[DFT-HSE06] 4H-silicon carbide (#186), vacancy-Cl pair (V_C–Cl_C), 4H polytype, charge +2, spin 1/2, on the quasi-cubic site of C and the quasi-cubic site of C, about C1 symmetry, nucleus: Si with 2 C at 2.01 to 2.04 Å and 3 Si at 2.30 to 2.65 Å, 2.65 Å from the atom with the most spin (remark: the isotropic part lacks core polarization): principal ²⁹Si hyperfine value (smallest in size) = 63.9 MHz, principal ²⁹Si hyperfine value (middle in size) = 85.2 MHz, principal ²⁹Si hyperfine value (largest in size) = 95.7 MHz
[DFT-HSE06] c-silicon, Fe-Zn pair (Fe_i–Zn_Si), charge -1, spin 3/2, about C3v symmetry, nucleus: Si with 4 Si at 2.34 to 2.39 Å and 1 Fe at 2.46 Å, 2.46 Å from the atom with the most spin, mean of 3 alike (remark: the isotropic part lacks core polarization): principal ²⁹Si hyperfine value (smallest in size) = -1.04 MHz, principal ²⁹Si hyperfine value (middle in size) = -3.87 MHz, principal ²⁹Si hyperfine value (largest in size) = -4.24 MHz
[DFT-HSE06] α-quartz silica (#154), substitutional N on the O site, charge 0, spin 1/2, about C1 symmetry, nucleus: Si with 3 O at 1.61 to 1.62 Å and 1 N at 1.70 Å, 1.7 Å from the atom with the most spin, mean of 2 alike (remark: the isotropic part lacks core polarization): principal ²⁹Si hyperfine value (smallest in size) = 36.8 MHz, principal ²⁹Si hyperfine value (middle in size) = 38.4 MHz, principal ²⁹Si hyperfine value (largest in size) = 39.9 MHz
[DFT-HSE06] beta-silicon nitride, vacancy-Ti pair (V_N–Ti_Si), charge -2, spin 1/2, on the N site with 3 Si at a mean 1.74 Å, about Cs symmetry, nucleus: Si with 4 N at 1.67 to 1.76 Å, 3.2 Å from the atom with the most spin, mean of 2 alike (remark: the isotropic part lacks core polarization): principal ²⁹Si hyperfine value (smallest in size) = -6.79 MHz, principal ²⁹Si hyperfine value (middle in size) = -6.88 MHz, principal ²⁹Si hyperfine value (largest in size) = -8.50 MHz
[DFT-HSE06] zincblende Si0.5Ge0.5, B at an interstitial site, an ordered alloy, charge 0, spin 1/2, about Cs symmetry, nucleus: Si with 1 B at 1.96 Å and 3 Ge at 2.38 to 2.47 Å, 2.92 Å from the atom with the most spin (remark: this charge is never the stable one; the isotropic part lacks core polarization): principal ²⁹Si hyperfine value (smallest in size) = -59.4 MHz, principal ²⁹Si hyperfine value (middle in size) = -59.9 MHz, principal ²⁹Si hyperfine value (largest in size) = -61.4 MHz
[DFT-HSE06] IGZO (#10), Zn-Si pair (Zn_Ga–Si_Ga), Ga and Zn ordered in rows, charge +1, spin 1/2, about C1 symmetry, nucleus: Si with 4 O at 1.64 to 1.68 Å, part of the defect, 5.18 Å from the atom with the most spin (remark: the isotropic part lacks core polarization): principal ²⁹Si hyperfine value (smallest in size) = -0.10 MHz, principal ²⁹Si hyperfine value (middle in size) = 0.16 MHz, principal ²⁹Si hyperfine value (largest in size) = 0.19 MHz
[DFT-HSE06] disilicon dinitride oxide (#36), substitutional Zn on the Si site, charge 0, spin 1, about C1 symmetry, nucleus: Si with 1 O at 1.62 Å and 3 N at 1.71 to 1.74 Å, 1.74 Å from the atom with the most spin, mean of 2 alike (remark: the isotropic part lacks core polarization): principal ²⁹Si hyperfine value (smallest in size) = 13.1 MHz, principal ²⁹Si hyperfine value (middle in size) = 13.3 MHz, principal ²⁹Si hyperfine value (largest in size) = 13.6 MHz
[DFT-HSE06] monoclinic HfO2 (P21/c), C on O's site next to Si on Hf's site, charge +1, spin 1/2, on the O site with 4 Hf at a mean 2.20 Å, about C1 symmetry, nucleus: Si with 3 O at 1.64 to 1.67 Å and 1 C at 1.85 Å, part of the defect, 1.85 Å from the atom with the most spin (remark: this charge is never the stable one; the isotropic part lacks core polarization): principal ²⁹Si hyperfine value (smallest in size) = 35.5 MHz, principal ²⁹Si hyperfine value (middle in size) = 44.3 MHz, principal ²⁹Si hyperfine value (largest in size) = 46.6 MHz